Simulation summary

formula	system	method	remark	Bader partial charge on the titanium atom [e]	total ligand charge by Bader partitioning [e]	outward relaxation of the Ti atom [Å]	shortest Ti–surface bond length [Å]	number of bonds still linking the Ti atom to the surface
anatase TiO₂(101) covered with 10.3 F per nm²	top Ti atom (originally bonded to 4 O and 2 F) carrying 4 acac (the surface has 4 F fewer), surface unit cell of 1.16 nm²	r²SCAN+rVV10	crowded by its periodic images	2.38	-2.10	2.66	1.90	1